{"compound": "wurtzite magnesium telluride", "method": "the RPA on two polymorphs", "correction by the RPA to the energy above the start [meV per atom]": 0.0, "energy above the start by the RPA [meV per atom]": 0.0}